Simulation summary

optB88-vdW predicts that Ta2CoAl3 (P63/mmc, hexagonal) has a computed band gap of 0.00 eV.
HSE06 gives Ti5Ni6Al (Immm, orthorhombic) a computed band gap of 0.00 eV.
r2SCAN predicts that KBiSeTe (R3m, rhombohedral) has a computed band gap of 1.51 eV.
rVV10 gives O (C2/c, monoclinic) (remark: doubtful: the gap is so narrow that the bands may be crossed or inverted) a computed band gap of 0.04 eV.
HSE06 gives Y3ScO6 (R-3, rhombohedral) a computed band gap of 6.22 eV.
PBEsol predicts that KCuPS4 (I-4, tetragonal) (remark: doubtful: the gap is so narrow that the bands may be crossed or inverted) has a computed band gap of 0.03 eV.
r²SCAN+D3(BJ) gives COTe (R3m, rhombohedral) a computed band gap of 3.09 eV.
r2SCAN predicts that MgAl2P2 (P63/mmc, hexagonal) (remark: doubtful: the gap is so narrow that the bands may be crossed or inverted) has a computed band gap of 0.02 eV.